Q: What does HISS give for Au on Si's site next to interstitial Si in diamond cubic Si in Fd-3m (net spin 0 μB at charge +1 and 1 μB at charge 0) (remark: it has rearranged away from the named sites; one charge is never the lowest (negative U))?
A: The mass-weighted displacement ΔQ between the charge states (+1/0) is 16.40 amu^½ Å and the largest displacement of an atom between the charge states (+1/0) is 1.14 Å.

Q: What does r²SCAN on HSE06 geometries give for a gallium antisite on the arsenic site adjacent to a gallium antisite on the arsenic site (GaAs–GaAs) in zinc-blende gallium monoarsenide in F-43m, cubic (charge -1, spin 1/2, about C1 symmetry, nucleus: As with 4 Ga at 2.45 to 2.47 Å, 3.99 Å from the atom with the most spin) (remark: sensitive to the k-mesh; rough, as it's sensitive to the k-mesh; the isotropic part lacks core polarization; in a test radical the isotropic part was over 25% off the all-electron value)?
A: The isotropic ⁷⁵As hyperfine coupling a is 29.1 MHz and the axial ⁷⁵As hyperfine coupling b (A∥ = a + 2b) is 16.5 MHz.

Task: estimate the PBEsol + Kubo-Greenwood result for silicon atoms randomly occupying yttrium lattice sites in yttrium monosilicide in Cmcm, orthorhombic (6.2 per 100 lattice sites, or 12% of the Y sites, atoms at rest, averaged over directions) (remark: many defects may have changed form on relaxing).
Answer: residual resistivity 141 μΩ cm and residual resistivity per defect concentration 23 μΩ cm per % of sites

Task: estimate the r²SCAN result for the recoil ejection of O from the surface of reconstructed adsorbate-free β-Ga2O3(010) (kick 50° from the outward normal at a random open azimuth to the O atom, which has 2 O-Ga bonds to the surface and is outermost, 1.37 nm² cell at 0 K).
Answer: mean length of its O-Ga bonds to the surface (before the kick) 1.83 Å, Bader charge of the kicked O (before the kick) -1.18 e and mean Bader charge of the Ga bonded to it (before the kick) 1.87 e

Task: estimate the r²SCAN with semicore states result for an O atom (bonded to 1 In and 2 Ga at 1.84 to 2.24 Å) in amorphous indium-gallium oxide (1:5 In:Ga) (defect-free, quenched sample 8) (remark: such values missed their lab check; a learned potential made the glass).
Answer: quadrupole coupling C_Q of ¹⁷O 5.54 MHz

Task: estimate the PBEsol ΔSCF on r²SCAN+rVV10 geometries result for an N atom (in a molecule with no bond to the surface; bonded to 2 N; accepting an H bond from O) of intact adsorbed benzotriazole on hydroxylated α-Al2O3(0001), with 15.3 bridging OH per nm² (coverage 0.73 per nm²) (remark: its lab check passed, but had no case like this).
Answer: core-level N 1s binding energy (from the vacuum level of the adsorbate-free surface, calibrated to one measured line) 404.95 eV

Q: What does r²SCAN give for Ta at the Σ13 symmetric tilt grain boundary of fcc Cu with boundary plane (320) and tilt axis [001] (one solute atom per 0.69 nm²) (remark: this method missed its lab check)?
A: The segregation energy from a substitutional site in bulk Cu (negative if bound) (most stable site) is -0.80 eV.

Task: estimate the HSE result for hafnium-site antimony (SbHf) in ordered Hf0.5Zr0.5O2 in Pc, monoclinic (net spin 1 μB at charge 0 and 0 μB at charge -1) (remark: one charge is never the lowest (negative U); such values missed their lab check).
Answer: emission width at 0 K (electron capture at charge 0) 0.58 eV

Task: estimate the HSE06 on r²SCAN geometries result for an O atom (neighbours In at 2.11 Å (which has 6 O), In at 2.21 Å (5 O), In at 2.29 Å (5 O), In at 2.38 Å (4 O); 2.97 Å from the defect) at an O vacancy holding one H (charge -1; as H on metal; the missing O was bonded to 4 In; nearest metals In at 1.9 Å, In at 2.2 Å, In at 2.4 Å, In at 2.4 Å and In at 3.4 Å) in amorphous In2O3 (a-In2O3) (remark: such values missed their lab check; a learned potential made the glass; it may ionize in a larger cell; metals trap two of the electrons, and in HSE06 such forms are almost never as stable as charge +1; includes a lasting rearrangement of the glass).
Answer: quadrupole coupling C_Q of ¹⁷O 2.08 MHz and field-gradient asymmetry η 0.34

Task: estimate the rev-vdW-DF2 result for a bilayer of BiTeI (Te-Bi-I from the bottom) on BiTeI (I-Bi-Te from the bottom) in AcB CaB stacking (sites lettered from the bottom, anions in capitals) (remark: not checked against measurements).
Answer: valence band maximum relative to the vacuum above -5.705 eV and conduction band minimum relative to the vacuum above -4.602 eV

Q: What does rev-vdW-DF2 give for CoCl2* → CoCl* + Cl* on H-precovered Al/Co-terminated CoAl(110) (6.6 H/nm²) (0.91 nm² cell) (remark: this method missed its lab check on clean surfaces' barriers; the saddle is mainly another motion than the bond's breaking; the top lies below the separated reactants or products)?
A: The activation barrier from the adsorbed reactant is -0.03 eV, the reverse activation barrier from the separately adsorbed products is 0.51 eV and the energy of the transition state relative to the gas-phase reactant is -2.77 eV.

Q: What does r²SCAN give for an O atom (bonded to 2 In and 2 Zn; 2.84 Å from the defect) at an O vacancy holding one H (charge -1; as H on metal; the missing O was bonded to 1 In and 2 Zn; nearest metals Zn at 1.7 Å, Zn at 1.9 Å, In at 2.1 Å, Zn at 3.3 Å and Zn at 3.5 Å) in amorphous indium-zinc oxide (1:1 In:Zn) (remark: not checked against measurements; a learned potential made the glass; it may ionize in a larger cell; metals trap two of the electrons, and in HSE06 such forms are almost never as stable as charge +1; without the cell's charged background, about 0.2 eV higher per unit of positive charge; with the core hole its sign may differ)?
A: The initial-state O 1s binding-energy shift (relative to its element's mean in the defect-free film) is 0.40 eV and the initial-state O 1s binding-energy shift (relative to the same atom without the defect) is 0.01 eV.

Q: What does rev-vdW-DF2//r²SCAN+rVV10 give for the etch step *ZnF + *O + HF(g) + HF(g) → *ZnF-F + *O-H + HF(g), where F is shared with Zn and Zn (HF splitting its H-F bond over ZnF and O, with a second HF as the proton's relay) on wurtzite ZnO(10-10), fluorinated, F coverage 11.9 nm⁻² (at a site with one Zn that starts bonded to O at 1.88, O at 1.93, O at 1.99 and F at 2.05 Å, 1.34 nm² cell) (remark: not checked against measurements; the surface is metastable, as it has a lower form)?
A: The co-adsorption energy of both molecules before reaction (negative if bound) is -1.01 eV, the reaction energy (from the separated reactants to the separated products) is -0.74 eV, the reaction energy (from the separated reactants to the adsorbed products, before desorption) is -1.36 eV and the desorption energy of the gaseous product is 0.62 eV.

Q: What does a mean-field microkinetic model on r²SCAN+rVV10//rev-vdW-DF2 (worse than guessing on published processes) give for Mo thermal ALD on Mo(321) (precursor: Mo(C6H5C2H5)2, reactant: CH3OH) (doses: 10 Pa for 2 s then 100 Pa for 10 s, with 5 s purges, PhEt: ethylbenzene) (remark: this model missed its lab check; every site acts as a step edge in the model; the precursor already loosens a ligand as it lands; the model has no sink for the precursor's carbon, so any that stays limits growth; saturation is unsure, as dense layers rebuild the surface; no growth of Mo, with solid C favoured; that may be false, as this functional puts deposition too far uphill)?
A: The net Mo growth per cycle (100 °C) is 0.00 atoms/nm², the net Mo growth per cycle (200 °C) is 0.00 atoms/nm², the net Mo growth per cycle (300 °C) is 0.00 atoms/nm² and the net Mo growth per cycle (400 °C) is 0.00 atoms/nm².

Task: estimate the HSE result for V_As defect in the interface region of HfO2 on GaAs(110) (7.1 Å into the GaAs from interface 1, the upper (110) face of GaAs against HfO2, at a site bonded to 4 Ga) (remark: one site in one model; this method missed its lab check).
Answer: isotropic Ga-69 hyperfine coupling of the atom with the most spin (charge state +2) 167.1 MHz

Q: What does HSE give for interstitial Cl near the interface of amorphous Al2O3 on amorphous InGaZnO4 (0.9 Å into the amorphous InGaZnO4 from interface 1, bonded to 1 Ga + 1 Zn at charge +1, bonded to 1 Ga + 1 Zn at charge -1) (remark: one site in one model; includes a wider rearrangement of the stack; involves a charge at which the stack's own anions bond to each other; the defect moves or rebonds away from this site; not converged with the cell's size; this method missed its lab check)?
A: The transition level above valence band of amorphous InGaZnO4 (+1/-1) is 1.13 eV, the transition level below conduction band of amorphous InGaZnO4 (+1/-1) is 1.50 eV, the transition level above valence band of amorphous Al2O3 (+1/-1) is 0.73 eV and the transition level below conduction band of amorphous Al2O3 (+1/-1) is 4.71 eV.

Q: What does HSE give for aluminum-site cerium (CeAl) in ordered Ga0.125Al0.875N in Cm, monoclinic (an ordered alloy, on the 4b site with 4 N neighbours at a mean 1.89 Å) (remark: less sure for a partly filled d or f shell; the host's gap may be too narrow; not checked against measurements)?
A: The transition level above valence band (+1/0) is 2.56 eV and the transition level below conduction band (+1/0) is 2.67 eV.

Task: estimate the HSE06 on r²SCAN geometries result for a Zn atom (bonded to 4 O; 3.23 Å from the defect) at an O vacancy holding one H (charge -1; as H on metal; the missing O was bonded to 1 In and 3 Zn; nearest metals Zn at 1.9 Å, Zn at 2.1 Å, Zn at 2.1 Å, In at 2.2 Å and Zn at 3.1 Å) in amorphous In-Zn oxide (In:Zn = 1:3) (remark: such values missed their lab check; a learned potential made the glass; it may ionize in a larger cell; metals trap two of the electrons, and in HSE06 such forms are almost never as stable as charge +1).
Answer: quadrupole coupling C_Q of ⁶⁷Zn -28.1 MHz

Task: estimate the r²SCAN on r²SCAN+rVV10 geometries result for an N atom (bonded to 2 C and Ta, and to Ru of the surface; one of 2 alike) of intact adsorbed Ta(NtBu)(NEt2)3 on adsorbate-free Ru(0001) (coverage 0.63 per nm²).
Answer: Bader charge of N (ground state) -1.15 e, Bader charge of N (with the core hole, counting its charge) -1.16 e and adsorbate's gain of Bader electrons with the core hole (which overstates the charge transfer) 0.69

Task: estimate the rev-vdW-DF2 result for SiF adsorbed on Si-terminated tetragonal WSi2(112) precovered with 16.9 Si per nm² (1.24 nm² cell) (remark: this method missed its lab check on clean surfaces; the surface itself rearranges; the layer rearranges into a lower form than its reference).
Answer: formation energy (against HF(g), SiH4(g) and H2(g)) -1.98 eV and change in adsorption energy from the clean surface (positive if weaker) -0.69 eV

Q: What does r²SCAN+rVV10 give for a surface Hf atom (bonded to 4 O and 2 F, and to C of the adsorbate; 1.0 Å below the adsorbate-free surface's top heavy atom) beside intact adsorbed Ru(EtCp)2 on (001) facet of monoclinic-phase HfO2, fluorinated to 7.6 bridging F per nm² (coverage 0.95 per nm²) (remark: one of several forms of this termination; the surface is metastable, as it has a lower form)?
A: The shortest bond length Hf-O is 1.93 Å, the longest bond length Hf-O is 2.23 Å, the shortest bond length Hf-F is 2.10 Å, the longest bond length Hf-F is 2.15 Å and the bond length Hf-C (to the adsorbate) is 2.83 Å.

Q: What does r²SCAN ΔSCF on r²SCAN+rVV10 geometries give for a surface Zn atom (bonded to 3 S, and to N of the adsorbate; 0.2 Å below the adsorbate-free surface's top heavy atom) beside intact adsorbed aniline on bare zinc-blende ZnS(110) (coverage 0.82 per nm²) (remark: its lab check passed, but had no case like this)?
A: The core-level Zn 2p3/2 binding-energy shift (relative to the substrate's own line) is -0.21 eV, the initial-state part of the Zn 2p3/2 shift (relative to the substrate's own line) is -0.45 eV and the final-state (screening) part of the Zn 2p3/2 shift (relative to the substrate's own line) is 0.24 eV.

Task: estimate the HSE06 on r²SCAN geometries result for a Ga atom (bonded to 4 O; 3.42 Å from the defect) at an O vacancy (charge +2; the missing O was bonded to 1 In, 2 Ga and 1 Zn; nearest metals In at 2.0 Å, Ga at 2.0 Å, Zn at 2.2 Å, Ga at 2.4 Å and Ga at 3.4 Å) in amorphous In-Ga-Zn oxide (In:Ga:Zn = 2:3:1) (remark: such values missed their lab check; a learned potential made the glass; includes a lasting rearrangement of the glass).
Answer: quadrupole coupling C_Q of ⁷¹Ga 29.7 MHz

Task: estimate the r²SCAN result for an Y atom occupying an Ta site in amorphous Ta40W35Si25 (mean over sites) (remark: not checked against measurements; a learned potential made the glass; only 2 sites gave a value).
Answer: substitution energy (against bulk Y and bulk Ta) 1.49 eV